At the r2SCAN+rVV10 level, the band of the wag of NH2 bonded to Si (mixed with the Si-N stretch of NH2 bonded to Si; 2 modes per cell) at the reacting site after the step N-H* + HfCl4 → N-HfCl3* + HCl on α-cristobalite SiO2(101) with 4.9 NH2 per nm² (1.6 nm² cell) (remark: one of several forms of this termination; the product may have lower forms; less sure, as it couples to atoms that were held) shows a share of the assigned vibration in the band of 70 %.

At the r2SCAN+rVV10 level, the band of the skeletal bend at C bonded to C and three F (mixed with the skeletal bend at C bonded to C and two O; the 3rd highest in wavenumber of 4 such; 3 modes per cell) at the reacting site after the step OH* + CF3COOH → O2CCF3* + H2O on hydroxylated monoclinic HfO2(-111) with terminal and bridging OH densities of 2.3 and 2.3 nm⁻² respectively (simulation cell of 1.3 nm²) (remark: the product may have lower forms) shows a share of the assigned vibration in the band of 49 %.

According to r2SCAN+rVV10, the band of the Ge-Si stretch of SiH2 bonded to Cl and Ge (mixed with the motion of the slab's own bonds; one mode per cell) at the reacting site before the step SiH2Cl* → SiH* + HCl(g) (at two bonded surface atoms (Ge-SiH2Cl and Ge-H)) on otherwise hydrogen-terminated Si(110) surface (simulation cell of 1.3 nm²) (remark: less sure, as it couples to atoms that were held) has a share of the assigned vibration in the band of 74 %.